Computed values

a CoAuAs2S2(100) slab (No. 4) (17.6 Å thin film) was studied in DFT (PBE), where its calculated E_gap equals 0.00 eV.